Calculated properties

Formula, Symmetry, Case, Theory, Remark, Result, experiment
RbCuTe₃, "P2₁/c, no. 14", -, r²SCAN+rVV10, -, formation energy per atom -0.38 eV per atom, -
Ba₃SnN, "P6₃/mmc, no. 194", -, DFT (r2SCAN), -, net magnetic moment μ 0.17 μ_B/atom, -
La2FeGaO6, P21/c, "gap: HSE06, wavelength: 589, thickness: 500", "r²SCAN+U with independent particles and HSE06's gap, where absorption reaches 1 per μm", 0.47 eV above the gap, threshold energy hν for an absorption coefficient of 1 per micron 3.91 eV, -
SrCa7V8O16, C2, -, DFT (r2SCAN), -, crystallographic density D_x 4.60 g/cm3; energy above the convex hull of competing phases 58 meV/atom; atomization energy per atom 5.78 eV per atom, -
Li4CoH5, I4/m, -, DFT (r2SCAN), -, G-modulus 49 GPa; Young's modulus E 111 GPa, -
La5In2, Ibam, -, "a learned potential, harmonic, on a structure that the potential relaxed and DFT didn't", -, "lowest Γ-point optical phonon frequency from a machine-learned potential (negative if imaginary) 21 1/cm; highest zone-centre mode wavenumber from an ML force field neglecting LO/TO splitting 136 1/cm; lowest phonon frequency at cell-doubling wavevectors from a machine-learning potential (negative if imaginary) 16 1/cm; wavenumber of the largest imaginary mode from a machine-learned force field (written as negative, 0 if absent) 0 1/cm; highest phonon wavenumber calculated with a machine-learning force field 139 1/cm; first moment of the normalised phonon DOS from a machine-learned potential 79 1/cm", -
VCrB4, P6/mmm, "(10-12) surface, slab: large", "learned potential, on a structure that it relaxed and DFT didn't", -, "H adsorption energy from a machine-learned potential (geometry optimized with that potential, not DFT) -0.49 eV; S adsorption energy from a machine-learned potential (geometry optimized with that potential, not DFT) -2.06 eV; adsorption energy of H relative to that of S from a machine-learned potential, on a structure relaxed with that potential rather than DFT 1.57 eV", -
BiTaO₄, "Pbcn, no. 60", -, r²SCAN+rVV10, -, crystallographic density D_x 8.93 g/cm3; energy above the convex hull of competing phases 36 meV/atom; atomization energy per atom 6.15 eV per atom, BiTaO4 (phase not stated): density 9.149 g/cm³ (from XRD lattice parameters)